{"formula": "Mg₇In₂ (0001)", "sg": "P3̄1m", "case": "7.8 Å thick", "xc": "GAM", "work function Φ [eV]": 3.8}
{"formula": "Hf₂IrPd", "case": "(001)-cut slab, ≈9-Å-thick layer, indices in the ordered crystal's lattice basis", "xc": "LDA", "work function Φ [eV]": 4.0}
{"formula": "Ti₅Nb (010)", "sg": "Amm2", "case": "4.9 Å thick", "xc": "HSE06", "work function Φ [eV]": 3.4}
{"formula": "Zr₄TaC₄ (100)", "sg": "I4/m", "case": "7.3 Å thick", "xc": "HISS", "work function Φ [eV]": 3.2}